First-principles data

SnS-type SnSe monolayer, at +2% strain along the zigzag axis with the other axis held, uniform polarization reversal at fixed lattice by DFT-r2SCAN (remark: not checked against measurements) -> switching barrier 112.21 meV per 4-atom cell